When an O atom (in ClMoO2; bonded to Mo, and to 2 Co of the surface) of the adsorbed product of the step MoO2Cl2 → MoO2Cl* + Cl* on clean Co(0001) (coverage 1.19 per nm²) is calculated with PBEsol ΔSCF on r2SCAN+rVV10 geometries (remark: its lab check passed, but had no case like this; the product may have lower forms), the binding energy of the O 1s photoemission line (zero at the Fermi level, calibrated using one measured line) is 530.64 eV.
When the reaction Zr(GeH3)Cl3⁺(g, rearranged) → Zr(GeH3)Cl2(g) + Cl⁺(g) is calculated with ωB97M-V//ωB97X-D3(BJ) (remark: not checked against measurements), the D(0 K) is 9.22 eV.
When the reaction O-H* + SiCl4 + pyridine → O-SiCl3* + pyridine·HCl (first ligand exchange) on α-cristobalite SiO2(101) with 4.9 single silanols per nm² (1.63 nm² cell) is calculated with r2SCAN+rVV10, the length of the new silicon–oxygen bond in the reaction product is 1.60 angstrom.
We ran r2SCAN+rVV10//rev-vdW-DF2 on the reaction AlCl3* → AlCl2* + Cl* on Al/Sc-terminated Al3Sc(111) precovered with 2.5 (MeCp) per nm² (2.03 nm² cell) (remark: the same calculation in rev-vdW-DF2 missed its lab check on clean surfaces' barriers; the surface itself rearranges; the layer rearranges into a higher form than its reference, and a lower one may exist; an adsorbed state may be short-lived; it may split as it lands; the saddle has no imaginary mode on a rigid slab; may include a further rebuilding of the surface) and found that its activation energy (Ea) relative to the adsorbed reactant state is 0.04 eV.
When a missing oxygen atom with 2 added hydrogen atoms near the GaN(0001)/Al2O3 interface (4.8 Å into the amorphous Al2O3 from interface 1, the Ga face, (0001), of GaN against Al2O3) is calculated with HISS (remark: one site in one model; a lower state of another sort isn't counted; a lower structure may be missing; the passivant doesn't stay bonded at the defect; a nearby site is lower; not checked against measurements), the binding energy vs. 2 free H atoms (bound if > 0), Fermi energy at the valence-band maximum of GaN is 8.17 eV.
We ran r2SCAN-D4/SMD//B3LYP-D4 on the Si-C bond-breaking step in wet etching of low-k OSG (modeled by the Si(OH)3-CH3 cluster) by aqueous F⁻ (1 further explicit water, etchant at 1 mol/L, associative path) (remark: this method missed its lab check; with so few waters the separated reactants lie too high, so the etchant seems too reactive) and found that its complexation free energy at 25 °C (reactant complex minus separated reactants) is -18.6 kJ/mol, its Gibbs free energy of the first transition state (Si-F bond formation) relative to the separated reactants at 25 °C is 13.2 kJ/mol, its free energy ΔG of the reaction intermediate referenced to infinitely separated reactants (adduct, 25 °C) is 7.3 kJ/mol, its ΔG(TS2) vs. separated reactants (Si–C scission, 2 H transfers, 25 °C) is 111.6 kJ/mol and its free energy of the product complex with respect to the isolated reactants at 25 °C is -99.0 kJ/mol.
We ran DFT-r2SCAN on Ta4PdCo2Se12 [C2/m] (r2SCAN structure, axes b < a < c) (remark: without dispersion, so weakly bound layers or chains may lie too far apart; its Fermi surface is small, so slight doping could change this greatly) and found that its ρ×λ figure of merit (constant mean free path, from the isotropic average of the conductivity tensor) is 170 ×10⁻¹⁶ Ω m².
We ran DD-r2SCAN on a Ru_{In} center in indium phosphide (net spin 1 μB at charge 0 and 2 μB at charge -1) (remark: such values missed their lab check) and found that its vertical photoionization energy for electron emission from charge state -1 is 0.35 eV and its photon energy of vertical emission on hole capture at charge -1, if radiative is 1.12 eV.
When the aqueous-phase cleavage by HCl of the Ti-N bond in the nitrogen-rich titanium nitride cluster model Ti(NH2)3-NHTi(NH2)3 (3 further explicit waters, etchant at 1 mol/L, its parts already together, direct path with no adduct) is calculated with PBE0-D3(BJ)/SMD//B3LYP-D4 (remark: this method missed its lab check; the change with temperature is unreliable; the metal has fewer neighbors than in many solids, so may react far more easily than its film; the metal may hold too few waters; ωB97M-V's barriers on metals are below measured ones; forms with a further bridge, which can be much lower, were left out), the log10 of the Eyring rate constant per bond (s⁻¹) at 80 °C and 1 M preassociated etchant is 2.8.
When the aqueous-phase reaction of OH⁻/N(CH3)4⁺ with the low-k OSG model cluster Si(OSiH3)(OH)2–CH3 that breaks the Si–C bond (3 further explicit waters, etchant at 1 mol/L, its parts already together, associative path) is calculated with PBE0-D3(BJ)/SMD//B3LYP-D4 (remark: this method missed its lab check; B3LYP-D4 and ωB97M-V disagree, so the saddle may be misplaced), the maximum Gibbs energy rise from the reactants or any minimum to a later transition state at 25 °C is 136.2 kJ/mol and the log10 of the Eyring rate constant per bond (s⁻¹) at 25 °C and 1 M preassociated etchant is -11.1.
We ran DFT-r2SCAN on an H atom (of a hydroxyl; nearest O at 0.992 and 1.67 Å; its O has Ga at 1.88 Å (which has 4 O), In at 2.23 Å (6 O)) at interstitial H (charge +1; as a hydroxyl; nearest metals Ga at 2.5 Å, Ga at 2.5 Å, In at 2.8 Å, In at 2.8 Å and Ga at 3.2 Å) in non-crystalline InGaZnO4 (remark: such values missed their lab check, which had only other elements; a learned potential made the glass; includes a lasting rearrangement of the glass) and found that its ²H NMR quadrupolar coupling parameter C_Q is 0.208 MHz and its ηQ is 0.09.
We ran RPBE//r2SCAN+rVV10 on the etch step *NH2 + *NH → *N + NH3(g) (NH3 forming from NH2 and a neighbouring NH; once the site has reacted with 3 HBr) on bare (10-10) surface of GaN (0.99 nm² cell) (remark: not checked against measurements; the initial surface may have a lower form) and found that its kinetic barrier is 2.94 eV and its activation energy of the reverse reaction starting from the adsorbed products is 0.60 eV.